compound, system, method, remark, result
gas-phase reaction AlFCl2 → AlFCl + Cl, -, PBE0-D3(BJ), not checked against measurements, bond dissociation enthalpy at 298 K 470.5 kJ/mol; entropy change of the reaction at 298 K and 1 bar 138 J/(mol K)
gas-phase reaction GeCl3(acac) → GeCl2(acac) + Cl, acac: acetylacetonato, ωB97M(2)//PBE0-D3(BJ), -, bond dissociation enthalpy at 298 K 344.3 kJ/mol
gas-phase reaction Zr(OtBu)4 → Zr(OtBu)3 + OtBu, -, r²SCAN-D4//PBE0-D3(BJ), not checked against measurements, bond dissociation enthalpy at 298 K 459.2 kJ/mol
the gas-phase reaction Cu(hfac)(OH2) → Cu(hfac) + H2O, hfac: hexafluoroacetylacetonato, r²SCAN-D4//PBE0-D3(BJ), this method missed its lab check, bond dissociation enthalpy at 298 K 93.4 kJ/mol
gas-phase reaction Cu(NH2) → Cu + NH2, -, ωB97M-V//PBE0-D3(BJ), not checked against measurements, "bond dissociation enthalpy at 298 K 257.2 kJ/mol; reaction Gibbs energy, Δ_rG, at T = 298 K and p = 1 bar 224 kJ/mol; reaction Gibbs energy, Δ_rG, at T = 500 K and p = 1 bar 201 kJ/mol; reaction Gibbs energy, Δ_rG, at T = 700 K and p = 1 bar 178 kJ/mol"
gas-phase reaction MoEt5 → MoEt4 + Et, -, ωB97M(2)//PBE0-D3(BJ), -, bond dissociation enthalpy at 298 K 138.7 kJ/mol
gas-phase reaction InCl3(thf) → InCl3 + THF, thf: tetrahydrofuran, ωB97M(2)//PBE0-D3(BJ), this method missed its lab check, bond dissociation enthalpy at 298 K 114.7 kJ/mol
gas-phase reaction Hf(iPr)(OMe)3 → Hf(OMe)3 + iPr, -, ωB97M-V//PBE0-D3(BJ), not checked against measurements, "bond dissociation enthalpy at 298 K 282.9 kJ/mol; reaction Gibbs energy, Δ_rG, at T = 298 K and p = 1 bar 219 kJ/mol; reaction Gibbs energy, Δ_rG, at T = 500 K and p = 1 bar 174 kJ/mol; reaction Gibbs energy, Δ_rG, at T = 700 K and p = 1 bar 129 kJ/mol"